orthorhombic SnCd₂O₄ was studied in r2SCAN+D3(BJ), where its calculated max. energy gap near E_F equals 1.171 eV and its calculated occupied-unoccupied gap equals 1.171 eV. Within r2SCAN+SOC, TiHfSi(010) surface [Pnma] (5.5 Å thick) (remark: doubtful: it includes the strain energy of another functional's geometry) is found to have a surface energy per unit area of 2.3 J/m².